Computed values

A nanosheet of Pt3SeS5 was studied in HSE06 (remark: doubtful), where its ionization energy equals 6.68 eV.
The (11-20) surface of Be2Zn3Se5 (space group R3m) (slab thickness = 3.8 Å) was studied in HSE06, where its electron affinity (EA) equals 2.79 eV.